Computed values

formula	space group	case	functional	remark	result
Nb5Te4	I4/m, No. 87	-	WC	-	density of states within about 0.4 eV of the Fermi level 0.635 states/eV per atom
FeHf4P	P4/mcc, No. 124	C substituting for P, substituted fraction x = 1/4	DFT (r2SCAN)	-	substitution energy 2.82 eV
ZrAg3Se4	Fmm2, No. 42	-	DFT (r2SCAN)	-	calculated band gap 0.00 eV
Cs4HClBr2	P2/m, No. 10	I substituting for Br (site 2 of 2), substituted fraction x = 1/8	r2SCAN+D4	-	substitution energy 0.45 eV
potassium monophosphide(100) surface	P212121, No. 19	thickness t = 15.0 Å	PBEsol+D3(BJ)	-	electron affinity 2.41 eV
Mg2K2AsSb	P4mm, No. 99	-	hybrid DFT (HSE06)	-	calculated band gap 1.70 eV
potassium difluorodioxoiodate(100) surface	Pca21, No. 29	thickness t = 8.3 Å	DFT (r2SCAN)	-	surface energy 0.25 J/m2
HfScMg(100) surface	P4/nmm, No. 129	thickness t = 7.9 Å	BEEF-vdW	doubtful: it includes the strain energy of another functional's geometry	surface energy 1.44 J/m2